Computed values

rev-vdW-DF2 run on reaction Ru(EtCp)2* → Ru(EtCp)* + (EtCp)* on Ru(0001) precovered with 3.8 CO per nm², 1.59 nm² cell (remark: this method missed its lab check on clean surfaces' barriers; any barrier to entering the layer is left out; the saddle is mainly another motion than the bond's breaking) finished: saddle-point energy with respect to the gaseous reactant = -0.51 eV
rev-vdW-DF2 run on *CH3CH2I → *C2H5 + *I on Mo(110) predosed with fluorine to 10.7 atoms nm⁻², 1.12 nm² cell (remark: this method missed its lab check on clean surfaces' barriers; the layer has a lower arrangement that the search missed; the layer rearranges into a higher form than its reference, and a lower one may exist; any barrier to entering the layer is left out; further bonds break past the saddle) finished: saddle-point energy with respect to the gaseous reactant = -0.78 eV